Simulation summary

crystal; case; method; remark; result
N vacancy near the interface of SiO2 on Si3N4; z = 3.1 Å into a-Si3N4 (z = 0 at interface 1), bonding neighbors: 3 Si; HISS; "one site in one model; a metastable level in HSE06; a nearby site is lower; a lower state of another sort isn't counted; not converged with the cell's size; the same calculation in HSE06 missed its lab check"; E(-2/-3) − EV, with EV of amorphous Si3N4 3.36 eV
vacant N site near the interface of Si3N4 on both polar faces of GaN; 3.9 Å into the GaN from interface 1 (Ga-face (0001) GaN against Si3N4), site bonded to 4 Ga; HSE; "one site in one model; this method missed its lab check"; "E(+1/0) − EV, with EV of amorphous Si3N4 2.27 eV; separation between the amorphous Si3N4 conduction-band edge and the +1/0 trap level, EC − Et 2.18 eV; Et − Ev (0/-1), GaN 3.10 eV; CTL (0/-1) depth below the GaN CBM 0.11 eV; E(0/-1) − EV, with EV of amorphous Si3N4 2.55 eV; separation between the amorphous Si3N4 conduction-band edge and the 0/-1 trap level, EC − Et 1.90 eV"
interstitial H near the interface of Si3N4 on Si(001); 7.2 Å into the Si from interface 1, bonded to 2 Si at charge +1, bonded to 1 Si at charge -1; HSE; "one site in one model; a metastable level; this method missed its lab check"; "E(0/-1) − EV, with EV of amorphous Si3N4 2.23 eV; separation between the amorphous Si3N4 conduction-band edge and the 0/-1 trap level, EC − Et 2.21 eV"